Calculated properties

gaseous Mn(CF3)(CO)4, name: tetracarbonyl(trifluoromethyl)manganese by ωB97M-V//ωB97X-D3(BJ) -> ΔE for anion relaxation from the neutral equilibrium structure -0.81 eV